crystal; system; theory; remark; net Co atom uptake per ALD cycle at 100 °C [atoms/nm²]; net Co atom uptake per ALD cycle at 200 °C [atoms/nm²]; net Co atom uptake per ALD cycle at 300 °C [atoms/nm²]; net Co atom uptake per ALD cycle at 400 °C [atoms/nm²]
thermal ALD of Co on Co(0001) from Co(iPr-amd)2, then O2, then NH3; doses: 10 Pa for 2 s then 100 Pa for 10 s then 100 Pa for 10 s, with 5 s purges, iPr-amd: N,N'-diisopropylacetamidinate; a mean-field microkinetic model on RPBE//rev-vdW-DF2 (worse than guessing on published processes); "this model missed its lab check; the precursor already loosens a ligand as it lands; the model has no sink for the precursor's carbon, so any that stays limits growth; the precursor may be bound too weakly, as this method favours another spin; saturation is unsure, as dense layers rebuild the surface; no growth of Co, with solid Co3O4 favoured; that may be false, as this functional puts deposition too far uphill"; 0.00; 0.00; 0.00; 0.00